DFT results

optB88-vdW on rev-vdW-DF2 geometries predicts that an ordered monolayer of the thiol C6HF5S (R-SH → RS* + H*, R = pentafluorophenyl, H* on a surface anion) on bare rutile SnO2(110) (3.11 molecules per nm², 2 per cell) (remark: this kind of calculation missed its lab check; sensitive to the slab's thickness; such changes were mostly too negative) has a coating-induced work function change Δφ from the vacuum level shift under flat-band conditions of -0.21 eV. BEEF-vdW on rev-vdW-DF2 geometries gives an ordered monolayer of the amine C12H27N (R-NH2 → RNH2*, R = dodecyl) on pristine Ta(110) (4.35 molecules/nm², 1 per cell) (remark: this kind of calculation missed its lab check; such changes were mostly too negative) a work function shift ΔΦ on coating of -2.81 eV. BEEF-vdW on rev-vdW-DF2 geometries gives an ordered monolayer of the alkyne C20H38 (R-C≡CH → RCC* + ½ H2, R = octadecyl) on pristine Pt(111) (3.75 molecules/nm², 1 per cell) (remark: this kind of calculation missed its lab check; such changes were mostly too negative) a work function shift ΔΦ on coating of -2.19 eV. rev-vdW-DF2 predicts that an ordered monolayer of the carboxylic acid C5H10O2 (R-COOH → RCOO* + H*, R = butyl, H* on a surface anion) on bare AlN(10-10) surface (2.59 molecules/nm², 2 per cell) (remark: this kind of calculation missed its lab check; such changes were mostly too negative) has a coating-induced work function change Δφ from the vacuum level shift under flat-band conditions of -1.61 eV. optB88-vdW on rev-vdW-DF2 geometries predicts that an ordered monolayer of the phosphonic acid C12H27O3P (R-PO(OH)2 → RPO3* + H2, R = dodecyl) on pristine Al(111) (4.84 molecules/nm², 1 per cell) (remark: this kind of calculation missed its lab check; such changes were mostly too negative; noisy by about 0.05 eV; a thicker slab binds a little more weakly; the molecules pull a cation off the surface, and may etch it) has a work function shift ΔΦ on coating of -1.75 eV. BEEF-vdW on rev-vdW-DF2 geometries predicts that an ordered monolayer of the alkene C14H28 (Ge-H* + R-CH=CH2 → Ge-CH2CH2R*, R = dodecyl) on Ge(111), with one H on each top Ge atom (4.81 molecules per nm², 2 per cell) (remark: this kind of calculation missed its lab check; such changes were mostly too negative) has a coating-induced work function change Δφ from the vacuum level shift under flat-band conditions of -0.90 eV. rev-vdW-DF2 predicts that an ordered monolayer of the amine C12H27N (R-NH2 → RNH2*, R = dodecyl) on pristine Ni(111) (4.81 molecules/nm², 1 per cell) (remark: this kind of calculation missed its lab check; such changes were mostly too negative) has a work function shift ΔΦ on coating of -3.15 eV. rev-vdW-DF2 gives an ordered monolayer of the amine C18H39N (R-NH2 → RNH2*, R = octadecyl) on pristine Rh(111) (5.36 molecules/nm², 1 per cell) (remark: this kind of calculation missed its lab check; such changes were mostly too negative) a work function shift ΔΦ on coating of -3.38 eV. r2SCAN+rVV10 on rev-vdW-DF2 geometries gives an ordered monolayer of the phosphonic acid C6H2F5O3P (R-PO(OH)2 → RPO3H* + ½ H2, R = pentafluorophenyl) on bare RuAl(110) surface (3.19 molecules/nm², 2 per cell) (remark: this kind of calculation missed its lab check; r2SCAN+rVV10's magnetism here may be an artefact; such changes were mostly too negative) a work function shift ΔΦ on coating of -0.39 eV. optB88-vdW on rev-vdW-DF2 geometries predicts that an ordered monolayer of the thiol C7H8S (R-SH → RS* + H*, R = benzyl, H* on a surface anion) on (001) face of bare monoclinic HfO₂ (3.79 molecules/nm², 2 per cell) (remark: this kind of calculation missed its lab check; such changes were mostly too negative; the surface may rebuild to a lower form) has a coating-induced work function change Δφ from the vacuum level shift under flat-band conditions of -1.24 eV. BEEF-vdW on rev-vdW-DF2 geometries predicts that an ordered monolayer of the carboxylic acid C13H23F3O2 (R-COOH → RCOO* + H*, R = 12,12,12-trifluorododecyl, H* on a surface anion) on anatase-type TiO₂ with a clean exposed (101) plane (3.88 molecules/nm², 3 per cell) (remark: this kind of calculation missed its lab check; such changes were mostly too negative; protons moved, so the layer isn't quite the equation's product) has a coating-induced work function change Δφ from the vacuum level shift under flat-band conditions of -0.21 eV. rev-vdW-DF2 predicts that an ordered monolayer of the phosphonic acid C6H7O3P (R-PO(OH)2 → RPO3* + H2, R = phenyl) on bare Au(111) (3.92 molecules per nm², 2 per cell) (remark: this kind of calculation missed its lab check; such changes were mostly too negative; without the herringbone reconstruction) has a work function shift ΔΦ on coating of -0.20 eV. r2SCAN+rVV10 on rev-vdW-DF2 geometries predicts that an ordered monolayer of the alkyne C20H38 (C-H* + R-C≡CH → C-CH=CHR*, R = octadecyl) on diamond(111) with each outermost C atom bearing one H (4.56 molecules/nm², 1 per cell) (remark: this kind of calculation missed its lab check; such changes were mostly too negative) has a coating-induced work function change Δφ from the vacuum level shift under flat-band conditions of -0.46 eV. optB88-vdW on rev-vdW-DF2 geometries predicts that an ordered monolayer of the amine C10H6F17N (R-NH2 → RNH2*, R = 1H,1H,2H,2H-perfluorodecyl) on bare MgO(100) surface (2.84 molecules/nm², 1 per cell) (remark: this kind of calculation missed its lab check; such changes were mostly too negative) has a coating-induced work function change Δφ from the vacuum level shift under flat-band conditions of -0.53 eV. optB88-vdW on rev-vdW-DF2 geometries gives an ordered monolayer of the phosphonic acid C12H27O3P (R-PO(OH)2 → RPO3H* + H*, R = dodecyl, H* on a surface anion) on bare tetragonal SrTiO3(001), TiO2-ended (4.95 molecules/nm², 3 per cell) (remark: this kind of calculation missed its lab check; such changes were mostly too negative; a proton has passed between the heads, so the equation gives their average form) a coating-induced work function change Δφ from the vacuum level shift under flat-band conditions of -0.76 eV. BEEF-vdW on rev-vdW-DF2 geometries gives an ordered monolayer of the thiol C6H6S (R-SH → RS* + ½ H2, R = phenyl) on bare CoSi2(111), ending in a Si-Co-Si trilayer (3.28 molecules/nm², 2 per cell) (remark: this kind of calculation missed its lab check; such changes were mostly too negative) a work function shift ΔΦ on coating of -1.43 eV.